First-principles data

Task: estimate the r2SCAN meta-GGA result for the (10-11) surface of β-Nb2N (P-31m).
Answer: work function Φ 3.38 eV

Task: estimate the r2SCAN meta-GGA result for the (111) surface plane of HfSnZn2 (#123).
Answer: work function Φ 4.38 eV

Q: What does r2SCAN meta-GGA give for the (041) surface of CaNiGa2 (Cmcm) (no spin)?
A: The work function Φ is 3.53 eV.

Q: What does r2SCAN meta-GGA give for the (110) surface plane of cubic LaO3Ti (#221)?
A: The work function Φ is 2.80 eV.